Crystal & Case & Method & Remark & Zn 1s binding energy shift in the initial-state approximation, relative to the Zn mean in the pristine film [eV] & Initial-state Zn 1s core-level binding energy shift relative to the same atom in the defect-free structure [eV] \\
\hline
melt-quenched amorphous InGaZnO4 (quench rate 3 K/ps) & Zn atom (bonded to 3 O; to 4 O without the defect; 1.73 Å from the defect) at an O vacancy (charge 0; the missing O was bonded to 1 In, 1 Ga and 2 Zn; nearest metals Ga at 1.7 Å, Zn at 1.7 Å, In at 2.6 Å, Zn at 2.8 Å and Ga at 3.7 Å) & r²SCAN & not checked against measurements; a learned potential made the glass; with the core hole its sign may differ & 0.52 & 0.56 \\
a-InZnO (In:Zn = 1:3) & Zn atom (bonded to 4 O; to 5 O without the defect; 3.90 Å from the defect) at an O vacancy holding two H (charge +2; as one H on metal and a hydroxyl; the missing O was bonded to 1 In and 3 Zn; nearest metals Zn at 1.9 Å, Zn at 1.9 Å, In at 2.4 Å, Zn at 2.5 Å and Zn at 3.0 Å) & r²SCAN & not checked against measurements; a learned potential made the glass; without the cell's charged background, about 0.2 eV higher per unit of positive charge; with the core hole its sign may differ & 0.23 & 0.30 \\
a-GaZnO (Ga:Zn = 1:5) & Zn atom (neighbours O at 1.96, 1.97, 1.99 and 2.03 Å; nearest metal Zn at 2.63 Å; 2.59 Å from the defect) at interstitial H (charge +1; as a hydroxyl; nearest metals Zn at 2.4 Å, Zn at 2.6 Å, Zn at 2.6 Å, Zn at 2.6 Å and Zn at 2.7 Å) & r²SCAN & not checked against measurements; a learned potential made the glass; without the cell's charged background, about 0.2 eV higher per unit of positive charge; with the core hole its sign may differ & -0.10 & 0.39 \\
amorphous multicomponent oxide with In, Ga and Zn cations in a mole ratio of 1:1:4 & Zn atom (bonded to 4 O; 3.98 Å from the defect) at an O vacancy holding one H (charge -1; as H on metal; the missing O was bonded to 1 In and 2 Zn; nearest metals Zn at 1.9 Å, Zn at 1.9 Å, In at 2.5 Å, Zn at 3.0 Å and Ga at 3.1 Å) & r²SCAN & not checked against measurements; a learned potential made the glass; metals trap two of the electrons, and in HSE06 such forms are almost never as stable as charge +1; includes a lasting rearrangement of the glass; without the cell's charged background, about 0.2 eV higher per unit of positive charge; with the core hole its sign may differ & 0.58 & -0.25 \\
amorphous multicomponent oxide with In, Ga and Zn cations in a mole ratio of 1:3:6 & Zn atom (bonded to 4 O; 2.45 Å from the defect) at interstitial H (charge -1; as a hydroxyl; nearest metals Zn at 2.4 Å, Zn at 2.7 Å, In at 2.7 Å, In at 2.7 Å and In at 2.8 Å) & r²SCAN & not checked against measurements; a learned potential made the glass; metals trap two of the electrons, and in HSE06 such forms are almost never as stable as charge +1; includes a lasting rearrangement of the glass; without the cell's charged background, about 0.2 eV higher per unit of positive charge; with the core hole its sign may differ & -0.23 & -0.46 \\